At the r²SCAN with HSE06 band edges level, a N vacancy (V_N) in magnesium titanium nitride MgTiN2 in R-3m (growth conditions most conducive to defect formation) (remark: further charges may be stable; By its imaginary polar vibration the perfect crystal would distort at 0 K, and these numbers are for the undistorted form) shows a formation energy with Fermi level at valence band top (charge +3) of -2.62 eV and a formation energy with Fermi level at valence band top (charge +2) of -1.82 eV. At the r²SCAN with HSE06 band edges level, an Au interstitial (Au_i) in barium gold oxide BaAu2O4 in I4_1/a shows a unpaired electrons (charge +1) of 0.00 and a unpaired electrons (charge 0) of 1. According to r²SCAN+rVV10, BaAgP in P63/mmc has an energy of formation of -0.89 eV/atom. According to r²SCAN, a disordered solid solution of Ti3ScCo4Ge7 in I4/mmm has an energy of formation of -0.47 eV/atom. According to r²SCAN, the (40-1) face of cobalt vanadium selenide CoV2Se4 in C2/m (top layer Co0.5Se0.5 (out of CoSe2), then half a layer of V, half a layer of Se, half a layer of Se, half a layer of V, Co0.5Se1.5 (out of CoSe2) and V) has a moment within spheres of topmost atoms (Co) of 1.97 μB and a moment within spheres of topmost atoms (V) of 1.57 μB. At the r²SCAN+rVV10 with HSE06 band edges level, Ga on Al's site in GaAl4Sb5 in Imm2 (site 4d at 0 0.4 0.0, in the growth that favours it most) shows a formation energy with Fermi level in mid gap of 0.00 eV. According to HSE, a defect pair of antisite O on the N sublattice and a Si vacancy (O_N–V_Si) in disilicon dinitride oxide in Cmc2_1 (remark: O_N–v_Si can rearrange into a lower defect; v_Si(-3) may not be converged; v_Si can rearrange into a lower defect) has a binding energy (positive if they attract) (O_N(+1) + v_Si(-3) → O_N–v_Si(-2)) of 4.40 eV. According to r²SCAN, the (100) face of yttrium gold antimonide Y3Au3Sb4 in I-43d (top layer half a layer of Y2Au2, then 2 Sb) has a tensile surface stress averaged over directions of 1.0 N/m.